Calculated properties

aqueous cleavage of the Si-B bond of SiH2(OH)-BH3⁻ (a cluster model of boron-doped silicon) by F⁻, microsolvated by 3 additional H2O, c(etchant) = 1 mol/L, direct path without an adduct | LC-ωPBE-D3(BJ)/SMD//B3LYP-D4 (remark: this method missed its lab check; continuum solvation is poor at so high a charge) | Gibbs energy barrier at 25 °C (largest rise from the reactants or any minimum reached first): 157.3 kJ/mol | log10 of the Eyring rate per bond in s⁻¹ (25 °C, 1 mol/L of etchant): -14.8
Si-Cl bond breaking in SiCl2(OH)-Cl (etch species: OH⁻, solvent: water), 1 M etchant, 3 more waters treated explicitly, associative channel | PBE0-D3(BJ)/SMD//B3LYP-D4 (remark: this method missed its lab check) | Gibbs energy barrier at 25 °C (largest rise from the reactants or any minimum reached first): 72.4 kJ/mol | log10 of the Eyring rate per bond in s⁻¹ (25 °C, 1 mol/L of etchant): 0.1
hydrolytic Si–N scission mediated by aqueous H3PO4 in a Si(NH2)2F-NHSiH3 cluster representing silicon nitride, 1 M etchant, 3 more waters treated explicitly, associative channel | r2SCAN-D4/SMD//B3LYP-D4 (remark: this method missed its lab check; probably overstates the barrier, as another protonated group would leave first; ωB97M-V's Si-N barriers are far below those from measured etch rates) | Gibbs energy barrier at 25 °C (largest rise from the reactants or any minimum reached first, even off the path): 93.2 kJ/mol | log10 of the Eyring rate per bond in s⁻¹ (25 °C, 1 mol/L of etchant): -3.5
the aqueous cleavage of the Si-H bond of Si(SiH3)(NH2)(OH)-H (a cluster model of silicon with nitrogen) by water, 3 further explicit waters, in pure water, associative path | DLPNO-CCSD(T)/CBS//B3LYP-D4 plus ωB97M-V/SMD solvation (remark: this method missed its lab check; probably overstates the barrier, as another protonated group would leave first) | Gibbs energy barrier at 25 °C (largest rise from the reactants or any minimum reached first): 93.8 kJ/mol | log10 of the Eyring rate per bond in s⁻¹ (25 °C, in pure water): -3.6
Si-Ge bond breaking by H2O in the water-solvated SiH(GeH3)2-GeH3 cluster model of SiGe, alt. to lowest path found, direct mechanism with no adduct intermediate, pure H₂O, 3 additional explicit H₂O | r2SCAN-D4/SMD//B3LYP-D4 (remark: this method missed its lab check; rough, as a constrained structure stands in for a saddle; ωB97M-V's barriers for Ge and SiGe are far above those from measured etch rates) | Gibbs energy barrier at 25 °C (largest rise from the reactants or any minimum reached first): 130.1 kJ/mol
aqueous oxidation of the Si-Si bond of Si(OSiH3)(SiH3)(OH)-SiH3 (a cluster model of silicon with oxygen) by H2O2, 3 addl. explicit H2O, 1 M etchant, alt. path (not lowest found), stepwise oxidation | r2SCAN-D4/SMD//B3LYP-D4 (remark: this method missed its lab check) | Gibbs energy barrier at 25 °C (largest rise from the reactants or any minimum reached first): 60.3 kJ/mol
aqueous cleavage of the Si-N bond of SiH(NH2)2-NHSiH3 (a cluster model of hydrogen-rich nitride or polysilazane) by F⁻, 1 M etchant, 3 more waters treated explicitly, associative channel | PBE0-D3(BJ)/SMD//B3LYP-D4 (remark: this method missed its lab check; ωB97M-V's Si-N barriers are far below those from measured etch rates) | Gibbs energy barrier at 25 °C (largest rise from the reactants or any minimum reached first): 71.8 kJ/mol | log10 of the Eyring rate per bond in s⁻¹ (25 °C, 1 mol/L of etchant): 0.2
reaction of the GaN model cluster Ga(OH)2(H2O)-NHGa(OH)2(H2O) with two molecules of HF in water that breaks the Ga–N bond, 3 additional explicit water molecules, 1 M preassociated etchant, incoming ligand binds to the metal first | ωB97M-V/SMD//B3LYP-D4 (remark: this method missed its lab check; rough, as its top isn't a saddle; the metal has fewer neighbors than in many solids, so may react far more easily than its film; the metal may hold too few waters; ωB97M-V's barriers on metals are below measured ones; forms with a further bridge, which can be much lower, were left out) | Gibbs energy barrier at 25 °C (largest rise from the reactants or any minimum reached first): 69.9 kJ/mol | log10 of the Eyring rate per bond in s⁻¹ (25 °C, 1 mol/L of preassociated etchant): 0.5
reaction of HF with Si(OSiH3)F2–OSiH3 (model compound for SiO2) that cleaves the Si–O linkage in aqueous solution, associative alternative to the lowest reaction path identified, at 1 M etchant with 3 more explicit waters | r2SCAN-D4/SMD//B3LYP-D4 (remark: this method missed its lab check) | Gibbs energy barrier at 25 °C (largest rise from the reactants or any minimum reached first): 50.0 kJ/mol
attack by H2O2, with retention of its O–O bond, that ruptures the Si–O bond of a Si(OH)3-OSiH3 cluster representing SiO2 in aqueous medium, associative alternative to the lowest reaction path identified, at 1 M etchant with 3 more explicit waters | ωB97M-V/C-PCM//B3LYP-D4 (remark: this method missed its lab check) | Gibbs energy barrier at 25 °C (largest rise from the reactants or any minimum reached first): 99.0 kJ/mol
the aqueous cleavage of the Si-N bond of Si(OH)3-NHBH2 (a cluster model of SiBN) by water, 3 further explicit waters, in pure water, an alternative to the lowest path found, direct path with no adduct | PBE0-D3(BJ)/SMD//B3LYP-D4 (remark: this method missed its lab check; ωB97M-V's Si-N barriers are far below those from measured etch rates) | Gibbs energy barrier at 25 °C (largest rise from the reactants or any minimum reached first): 108.7 kJ/mol
breaking of the Si-N bond by F⁻(aq) in silicon nitride modeled as the cluster Si(OH)3-NHSiH3, 1 M etchant, 3 more waters treated explicitly, associative channel | DLPNO-CCSD(T)/CBS//B3LYP-D4 plus ωB97M-V/SMD solvation (remark: this method missed its lab check; ωB97M-V's Si-N barriers are far below those from measured etch rates) | Gibbs energy barrier at 25 °C (largest rise from the reactants or any minimum reached first): 68.8 kJ/mol | log10 of the Eyring rate per bond in s⁻¹ (25 °C, 1 mol/L of etchant): 0.7
the aqueous cleavage of the Si-Ge bond of SiF3-GeH3 (a cluster model of SiGe) by F⁻, 3 further explicit waters, etchant at 1 mol/L, an alternative to the lowest path found, associative path | PBE0-D3(BJ)/SMD//B3LYP-D4 (remark: this method missed its lab check; rough, as a constrained structure stands in for a saddle; ωB97M-V's barriers for Ge and SiGe are far above those from measured etch rates) | Gibbs energy barrier at 25 °C (largest rise from the reactants or any minimum reached first): 59.7 kJ/mol
the aqueous cleavage of the Si-O bond of SiF3-OSi(OH)3 (a cluster model of SiO2) by water (helped by NH3), 3 further explicit waters, etchant at 1 mol/L, associative path | LC-ωPBE-D3(BJ)/SMD//B3LYP-D4 (remark: this method missed its lab check) | Gibbs energy barrier at 25 °C (largest rise from the reactants or any minimum reached first): 60.5 kJ/mol | log10 of the Eyring rate per bond in s⁻¹ (25 °C, 1 mol/L of etchant): 2.2
aqueous cleavage of the Si-C bond of Si(OH)3-CH2NH2 (a cluster model of a low-k film, as made or after a plasma) by HF2⁻, 1 M etchant, 3 more waters treated explicitly, associative channel | DLPNO-CCSD(T)/CBS//B3LYP-D4 plus ωB97M-V/SMD solvation (remark: this method missed its lab check; B3LYP-D4 and ωB97M-V disagree, so the saddle may be misplaced) | Gibbs energy barrier at 25 °C (largest rise from the reactants or any minimum reached first): 105.5 kJ/mol | log10 of the Eyring rate per bond in s⁻¹ (25 °C, 1 mol/L of etchant): -5.7
the aqueous cleavage of the Si-Si bond of SiH3-SiH3 (a cluster model of silicon) by NH3, 3 further explicit waters, etchant at 1 mol/L, direct path with no adduct | r2SCAN-D4/SMD//B3LYP-D4 (remark: this method missed its lab check) | Gibbs energy barrier at 25 °C (largest rise from the reactants or any minimum reached first): 148.6 kJ/mol | log10 of the Eyring rate per bond in s⁻¹ (25 °C, 1 mol/L of etchant): -13.2
the aqueous cleavage of the Si-O bond of Si(OSi(OH)3)2(OH)-OSi(OH)3 (a cluster model of SiO2) by HF2⁻, 3 further explicit waters, etchant at 1 mol/L, an alternative to the lowest path found, associative path | LC-ωPBE-D3(BJ)/SMD//B3LYP-D4 (remark: this method missed its lab check) | Gibbs energy barrier at 25 °C (largest rise from the reactants or any minimum reached first): 56.7 kJ/mol
Si–O bond cleavage in SiF3-OSiH3 (SiO2 cluster model) by HF with HCl in aqueous solution, 3 extra explicit H2O, [preassociated etchant] = 1 M, associative mechanism | LC-ωPBE-D3(BJ)/SMD//B3LYP-D4 (remark: this method missed its lab check) | Gibbs energy barrier at 25 °C (largest rise from the reactants or any minimum reached first): 44.6 kJ/mol | log10 of the Eyring rate per bond in s⁻¹ (25 °C, 1 mol/L of preassociated etchant): 5.0
Si–O bond cleavage in Si(OH)2F-OSi(OH)3 (a cluster model of SiO2) by F⁻ in aqueous solution, 1 M etchant, 3 more waters treated explicitly, associative channel | ωB97M-V/SMD//B3LYP-D4 (remark: this method missed its lab check) | Gibbs energy barrier at 25 °C (largest rise from the reactants or any minimum reached first): 65.4 kJ/mol | log10 of the Eyring rate per bond in s⁻¹ (25 °C, 1 mol/L of etchant): 1.3 | log10 of the second-order Eyring rate constant per bond in L mol⁻¹ s⁻¹ (25 °C, dilute limit): 3.7
aqueous cleavage of the Si-O bond of SiF-O at a corner of the cage Si4O6, whose other corners bear H (a cluster model of SiO2) by acid hydrolysis with H3O⁺, 3 extra explicit H2O, [etchant] = 1 M, second alternative to the lowest path found, associative | ωB97M-V/SMD//B3LYP-D4 (remark: this method missed its lab check; probably too high, as the hydronium must stay beside the bond) | Gibbs energy barrier at 25 °C (largest rise from the reactants or any minimum reached first): 69.0 kJ/mol
the aqueous cleavage of the In-O bond of In(OH)2(H2O)-OZn(OH)(H2O)2 (a cluster model of an oxide of In, Ga, Zn or Sn, such as IGZO or ITO) by H3PO4, 3 further explicit waters, etchant at 1 mol/L, an alternative to the lowest path found, a path on which the metal first binds the new group | r2SCAN-D4/SMD//B3LYP-D4 (remark: this method missed its lab check; the vibrations don't confirm a saddle; the metal has fewer neighbors than in many solids, so may react far more easily than its film; the metal may hold too few waters; ωB97M-V's barriers on metals are below measured ones; forms with a further bridge, which can be much lower, were left out) | Gibbs energy barrier at 25 °C (largest rise from the reactants or any minimum reached first): 26.8 kJ/mol
aqueous-phase scission of the gallium–arsenic bond in Ga(OH)2(H2O)-AsH2 (a molecular model for GaAs) by the OH⁻ ion, no further explicit waters, etchant at 1 mol/L, hydrolysis | ωB97M-V/C-PCM//B3LYP-D4 (remark: this method missed its lab check; the metal has fewer neighbors than in many solids, so may react far more easily than its film; the metal may hold too few waters; with so few waters the separated reactants lie too high, so the etchant seems too reactive; ωB97M-V's barriers on metals are below measured ones) | Gibbs energy barrier at 25 °C (largest rise from the reactants or any minimum reached first): 89.3 kJ/mol | log10 of the Eyring rate per bond in s⁻¹ (25 °C, 1 mol/L of etchant): -2.8
Si-N bond breaking by HF2⁻ (aqueous, SiO_xN_y cluster model Si(OSiH3)2(NH2)-NHSiH3), 1 M etchant, 3 more waters treated explicitly, associative channel | PBE0-D3(BJ)/SMD//B3LYP-D4 (remark: this method missed its lab check; probably overstates the barrier, as another protonated group would leave first; ωB97M-V's Si-N barriers are far below those from measured etch rates) | Gibbs energy barrier at 25 °C (largest rise from the reactants or any minimum reached first): 46.6 kJ/mol | log10 of the Eyring rate per bond in s⁻¹ (25 °C, 1 mol/L of etchant): 4.6
Ge–Si bond cleavage in Ge(SiH3)(OH)2-SiH3 (a cluster model of SiGe) by F⁻ in aqueous solution, 1 further explicit water, etchant at 1 mol/L, associative path | LC-ωPBE-D3(BJ)/SMD//B3LYP-D4 (remark: this method missed its lab check; with so few waters the separated reactants lie too high, so the etchant seems too reactive; ωB97M-V's barriers for Ge and SiGe are far above those from measured etch rates) | Gibbs energy barrier at 25 °C (largest rise from the reactants or any minimum reached first): 102.7 kJ/mol | log10 of the Eyring rate per bond in s⁻¹ (25 °C, 1 mol/L of etchant): -5.2
the aqueous cleavage of the Ge-Si bond of GeH2(SiH3)-SiH3 (a cluster model of SiGe) by water, 3 further explicit waters, in pure water, direct path with no adduct | LC-ωPBE-D3(BJ)/SMD//B3LYP-D4 (remark: this method missed its lab check; ωB97M-V's barriers for Ge and SiGe are far above those from measured etch rates) | Gibbs energy barrier at 25 °C (largest rise from the reactants or any minimum reached first): 207.0 kJ/mol | log10 of the Eyring rate per bond in s⁻¹ (25 °C, in pure water): -23.5
B–O scission by HF(aq) + H3O⁺(aq) in borosilicate glass modeled as the B(OH)F–OSi(OH)3 cluster, 3 extra explicit H2O, [preassociated etchant] = 1 M, associative mechanism | ωB97M-V/C-PCM//B3LYP-D4 (remark: this method missed its lab check; rough, as its top isn't a saddle) | Gibbs energy barrier at 25 °C (largest rise from the reactants or any minimum reached first, even off the path): 48.3 kJ/mol | log10 of the Eyring rate per bond in s⁻¹ (25 °C, 1 mol/L of preassociated etchant): 4.3
Ge-Sn bond breaking by H2O in the water-solvated GeH2(OH)-SnH3 cluster model of GeSn, alt. to lowest path found, direct mechanism with no adduct intermediate, pure H₂O, 3 additional explicit H₂O | ωB97M-V/SMD//B3LYP-D4 (remark: this method missed its lab check) | Gibbs energy barrier at 25 °C (largest rise from the reactants or any minimum reached first): 121.7 kJ/mol
the aqueous cleavage of the Si-H bond of SiH(SiH3)2-H (a cluster model of silicon) by NH3, 3 further explicit waters, etchant at 1 mol/L, an alternative to the lowest path found, direct path with no adduct | r2SCAN-D4/SMD//B3LYP-D4 (remark: this method missed its lab check) | Gibbs energy barrier at 25 °C (largest rise from the reactants or any minimum reached first): 145.9 kJ/mol
the aqueous cleavage of the Si-O bond of Si(OH)3-OGa(OH)2(H2O) (a cluster model of a silicate of Ga) by HF2⁻, 3 further explicit waters, etchant at 1 mol/L, associative path | PBE0-D3(BJ)/SMD//B3LYP-D4 (remark: this method missed its lab check; the metal has fewer neighbors than in many solids, so may react far more easily than its film; the metal may hold too few waters; forms with a further bridge, which can be much lower, were left out) | Gibbs energy barrier at 25 °C (largest rise from the reactants or any minimum reached first): 48.2 kJ/mol | log10 of the Eyring rate per bond in s⁻¹ (25 °C, 1 mol/L of etchant): 4.4
aqueous cleavage of the In-N bond of [In(OH)3-NH2]⁻ (a cluster model of InN in an alkali) by HF with H3O⁺, 3 additional explicit water molecules, 1 M preassociated etchant, incoming ligand binds to the metal first | ωB97M-V/C-PCM//B3LYP-D4 (remark: this method missed its lab check; the metal has fewer neighbors than in many solids, so may react far more easily than its film; the metal may hold too few waters; ωB97M-V's barriers on metals are below measured ones) | Gibbs energy barrier at 25 °C (largest rise from the reactants or any minimum reached first): 49.6 kJ/mol | log10 of the Eyring rate per bond in s⁻¹ (25 °C, 1 mol/L of preassociated etchant): 4.1
NH2OH-induced Ta-O bond rupture in the TaO(OH)2-OTaO(OH)2 cluster model of Ta2O5 in aqueous media with the reagent's O as the donor atom, 3 additional explicit waters, etchant concentration 1 mol/L, via initial coordination of the entering group to the metal | PBE0-D3(BJ)/SMD//B3LYP-D4 (remark: this method missed its lab check; the metal has fewer neighbors than in many solids, so may react far more easily than its film; the metal may hold too few waters; ωB97M-V's barriers on metals are below measured ones; forms with a further bridge, which can be much lower, were left out) | Gibbs energy barrier at 25 °C (largest rise from the reactants or any minimum reached first): 45.7 kJ/mol | log10 of the Eyring rate per bond in s⁻¹ (25 °C, 1 mol/L of etchant): 4.8
aqueous oxidation of the Si-Si bond of SiH2-SiH2 in the ring SiH2(SiH2)5 (a cluster model of amorphous silicon) by HO2⁻, stepwise oxidative pathway, 1 M etchant, 3 added explicit waters | r2SCAN-D4/SMD//B3LYP-D4 (remark: this method missed its lab check) | Gibbs energy barrier at 25 °C (largest rise from the reactants or any minimum reached first): 34.0 kJ/mol | log10 of the Eyring rate per bond in s⁻¹ (25 °C, 1 mol/L of etchant): 6.8